Simulation summary

* MnAuCoNi5 (Pmmm): DFT-PBE (remark: doubtful: it includes the strain energy of another functional's geometry) energy of formation 0.05 eV per atom
* Tl3RuF6 (Fm-3m): DFT-PBEsol (remark: doubtful: it includes the strain energy of another functional's geometry) energy of formation -1.62 eV per atom
* Bi4TeSe5, sheet: DFT-PBE (remark: doubtful: it includes the strain energy of another functional's geometry) energy of formation -0.35 eV per atom
* ordered Mg0.25Cd0.25Zn0.5S (Pm): DFT-PBEsol energy of formation -0.89 eV per atom
* HfLu (P-6m2): PET-OMat-S (machine-learned potential) energy of formation 0.09 eV per atom
* Zr4CoHg (I422): rev-vdW-DF2 (remark: doubtful: it includes the strain energy of another functional's geometry) energy of formation -0.12 eV per atom
* ordered YSc0.5Al0.5N2 (R3m), R3m order with 30% unlike pairs: DFT-PBE (remark: doubtful: it includes the strain energy of another functional's geometry) energy of formation -1.73 eV per atom
* ordered Mg0.5Zn0.5PC (Pmm2): DFT-PBEsol energy of formation 0.25 eV per atom
* HfS (hafnium monosulfide) (Fm-3m): DFT-PBE energy of formation -1.11 eV per atom
* ZrPtAs2Br2 (Pm): DFT (LDA) (remark: doubtful: it includes the strain energy of another functional's geometry) energy of formation -0.74 eV per atom
* InSi2PO8 (I-4m2): vdW-DF-C09 energy of formation -1.78 eV per atom
* TaMoO4 (P21/c): DFT-PBE (remark: doubtful: it includes the strain energy of another functional's geometry) energy of formation -2.23 eV per atom
* YMnSi (P4/nmm): DFT-PBEsol energy of formation -0.62 eV per atom
* MnFeAs (P-62m): SCAN (remark: doubtful: it includes the strain energy of another functional's geometry) energy of formation -0.29 eV per atom
* V7FeO12 (Cm): PBE+U energy of formation -2.29 eV per atom
* SrMgS2 (P4/mmm): r2SCAN+rVV10 energy of formation -1.92 eV per atom